First-principles data

Co2AlSi (space group Fm-3m, cubic) by MACE-MPA-0 (machine-learned potential) => bulk modulus 233 GPa
HfV2PtS8 (space group C2/m, monoclinic) by PBEsol => bulk modulus 47 GPa
Mg2PdO4 (space group Cmmm, orthorhombic) by PBEsol => bulk modulus 119 GPa
K2MgGeSe3S (space group Cm, monoclinic) by PBEsol => bulk modulus 25 GPa
Ca2ZnNSb (space group P4/mmm, tetragonal) by HSE06 => bulk modulus 69 GPa
NiAu5Sn6 (space group R-3, rhombohedral) by PET-OMat-S (machine-learned potential) => bulk modulus 77 GPa
ScTiSnN (space group P-3m1, trigonal) by PBEsol => bulk modulus 133 GPa
La5YAu4Ga2 (space group I4mm, tetragonal) by PBEsol => bulk modulus 71 GPa
SrZnGeS4 (space group I-4) by PET-OMat-S+D3(BJ) (machine-learned potential) => bulk modulus 37 GPa
Ag3AsSe4 (space group P-43m, cubic) by SevenNet-0 (machine-learned potential) => bulk modulus 43 GPa
LiHfPdIn (space group F-43m, cubic) by PBEsol => bulk modulus 121 GPa
Ti4Mo3Ir (space group Pmmm, orthorhombic) by MACE-MPA-0 (machine-learned potential) => bulk modulus 161 GPa
SrLi2SiTe4 (space group I222, orthorhombic) by PET-OMat-S (machine-learned potential) => bulk modulus 27 GPa
Al5N2P3 (space group Imm2, orthorhombic) by PET-OMat-S (machine-learned potential) => bulk modulus 109 GPa
Zn2HfO4 (space group Cmmm, orthorhombic) by MACE-MPA-0 (machine-learned potential) => bulk modulus 158 GPa
CaMg2In2N4 (space group Cm, monoclinic) by PBEsol => bulk modulus 104 GPa